First-principles data

1. Re3Al2Si4 [C2]: revTPSS (remark: doubtful: it includes the strain energy of another functional's geometry) E$_{form}$ -0.43 eV atom⁻¹
2. CaBiO$_2$I [I4mm]: DFT-PBEsol E$_{form}$ -1.93 eV atom⁻¹
3. VCuNi [P$\bar{6}$m2]: DFT (r2SCAN) volume 11.7 A^3/atom
4. Al$_4$O$_4$I$_3$Br [Cm]: HSE06+D3(BJ) calculated minimum direct band gap 3.016 eV, direction-averaged hole mass m$_h$ (harmonic mean) 0.418 mₑ
5. LaYGa$_2$Al$_2$ [P$\bar{3}$m1]: HSEsol density of states within about 0.2 eV of the Fermi energy 0.446 states/eV per atom
6. Au$_3$Ag [Pmm2]: PET-OMat-S (machine-learned potential) (remark: without LO-TO splitting) ω$_{max}$(Γ) 145 cm^-1
7. triclinic AgGaGeSeS3 [P1]: hybrid DFT (HSE06) calculated minimum direct band gap 2.973 eV
8. Mo$_2$C [P$\bar{3}$1m]: DFT-PBEsol calculated energy gap 0.00 eV [expt.: Mo2C (hexagonal, L'3 type, P63/mmc): band gap 0 eV (a metal, no gap)]